According to a learned potential, quasi-harmonic to first order, on a structure that the potential relaxed and DFT didn't, KMgAsO3 (P2_13, No. 198) has a mean linear thermal expansion at 300 K by a learned potential of 27.8 10⁻⁶/K, a mean Grüneisen parameter at 300 K by a learned potential of 1.96, a thermal pressure coefficient at 300 K by a learned potential of 4.37 MPa/K, a thermal expansion along a at 300 K by a learned potential of 27.8 10⁻⁶/K, a thermal expansion along b at 300 K by a learned potential of 27.8 10⁻⁶/K and a thermal expansion along c at 300 K by a learned potential of 27.8 10⁻⁶/K.

At the HSE06 level, SrAs2O6 (P-31m, No. 162) shows a magnetic moment of 0.00 μB per atom.

According to r²SCAN+rVV10, Ba3Ca2Au2Te2 (R-3m, No. 166) has a density of 5.57 g/cm³, an energy above competing phases of 89 meV/atom, a cohesive energy of 3.87 eV/atom and a states at Fermi level of 0.29 per eV per atom.

According to r²SCAN+D4, Sb4Br3 (P-3, No. 147) has a density of 4.74 g/cm³ and an energy above competing phases of 42 meV/atom.

According to r²SCAN, harmonic, ordered LaI0.5Cl0.5O3 (P2_12_12, No. 18) (element: I) has a root-mean-square displacement of I along one axis at 298 K by r2SCAN of 0.067 Å.

According to r2SCAN, Os2Ir7C (P-6m2) has a density of 21.62 g/cm³, an energy above competing phases of 170 meV/atom, a cohesive energy of 7.21 eV/atom and a states at Fermi level of 0.79 per eV per atom.

According to r2SCAN, OsSeS (Pmn2_1, No. 31) has a density of 9.79 g/cm³, an energy above competing phases of 40 meV/atom and a cohesive energy of 4.88 eV/atom.

According to r²SCAN+rVV10, Hf2CoIrBi2 (I-42d, No. 122) has an electron effective mass of 0.19 electron masses.

At the r2SCAN level, KPtAs (P213) shows a phonon-limited resistivity at 300 K along the best direction in r2SCAN of 45.39 μΩ cm, a ratio of the highest to the lowest resistivity by direction in r2SCAN of 1, a phonon-limited resistivity at 77 K by Ziman's formula in r2SCAN of 8.33 μΩ cm, a rise of the phonon-limited resistivity with temperature at 300 K in r2SCAN of 0.35 % per K, a Drude lifetime of the electrons at 300 K in r2SCAN of 16.5 fs and a plasma energy in r2SCAN of 2.55 eV.

At the r²SCAN+rVV10 level, Li2BiAuSe3 (Cc, No. 9) shows a formation energy of -0.72 eV per atom.

At the r2SCAN level, LiPt2Sb (Fm-3m, No. 225) shows a calculated band gap of 0.00 eV.

According to r2SCAN, RbNaPdP2 (Cmcm, No. 63) has a density of 3.84 g/cm³, an energy above competing phases of -20 meV/atom and a cohesive energy of 3.16 eV/atom.

At the the Bethe-Salpeter equation (on r²SCAN's bands) level, Rb2AgNbS4 (Fddd, No. 70) shows a binding energy of the lowest singlet exciton by the Bethe-Salpeter equation of 1.067 eV and a height of the lowest singlet exciton above the lowest triplet of 202.4 meV.

According to r²SCAN+rVV10, CaBeGe (P-6m2) has a density of 3.49 g/cm³, an energy above competing phases of 35 meV/atom, a cohesive energy of 3.88 eV/atom and a states at Fermi level of 0.34 per eV per atom.

According to r2SCAN, Sc2AsTe (P6_3/mmc, No. 194) has a density of 5.32 g/cm³, an energy above competing phases of -30 meV/atom, a cohesive energy of 4.85 eV/atom and a states at Fermi level of 0.54 per eV per atom.

At the HSE06 level, LiMgH3 (R3, No. 146) shows a calculated band gap of 4.35 eV.